DFT results

| Formula | Symmetry | Case | Functional | Remark | E_f [eV] |
|---|---|---|---|---|---|
| ordered Na₀.₅Li₀.₅AuGe | Imm2, orthorhombic | Li_Na⁰ center, 24-atom cell, from the pure elements | GGA-PBE | doubtful: it includes the strain energy of another functional's geometry | -0.40 |
| MgO (magnesium monoxide) | R3̄m, rhombohedral | Oᵢ⁰ center, under -2.4% of biaxial strain in the (111) plane, 32-atom cell, Mg-rich | LAK | doubtful: it includes the strain energy of another functional's geometry | 8.64 |